First-principles data

## SrMnF5 in C2/c, no. 15
HSE results
remark: not the ground state; doubtful
calculated widest band gap in the vicinity of the Fermi level: 3.318 eV

## PdAu in R-3m
r²SCAN results
unit cell dimension a: 2.853 angstrom
lattice parameter c: 13.82 angstrom

## Ca3InGa(001) in Cmcm, no. 63, 7.9 Å slab
HSEsol results
E_vac − EF: 3.29 eV

## NbMo5 in C2/m, (010) surface, 6.7 Å film
GGA-PBEsol results
remark: doubtful
density of states N(E) averaged over approximately EF ± 0.2 eV: 0.978 states/eV per atom

## PbTe2(001) in Pnnm, no. 58, 9.5 Å slab
HSE results
calculated lowest direct bandgap: 1.181 eV

## PdSe2 in Pa-3
MACE-MPA-0 (machine-learned potential) results
ΔEf: -0.28 eV per atom

## Ca2NiTe4O10Cl2 in P-1, no. 2, Sb_Te (4-fold site), 1 of 8 replaced
HSE results
unit cell dimension a: 5.437 angstrom
b-axis lattice constant: 7.258 angstrom
lattice parameter c: 8.770 angstrom
mean dopant-site bond length (CN = 4): 2.118 angstrom
volume change per atom: -0.523 %

## PtIn5 in I4/mcm, no. 140, V_In⁰ (10-fold site), 24 atoms/cell
r²SCAN results
remark: doubtful
density of states N(E) averaged over approximately EF ± 0.4 eV: 0.377 states/eV per atom

## Sb6SSe3Te5 in Cm, no. 8, free-standing 2D crystal, 2-layer slab
r2SCAN+D4 results
energy of cleavage: 0.24 J m⁻²

## MoGeO4 in I41md, no. 109
GGA-PBEsol results
Debye temperature ΘD from the average sound velocity: 643.1 K

## In2AlGa3As4Sb2 in P1
PET-OMAD-S (machine-learned potential) results
bulk modulus: 55 GPa

## InAu2Sb(100) in Pmmn, no. 59, 4.4 Å slab
DFT-LDA results
calculated band gap Eg: 0.00 eV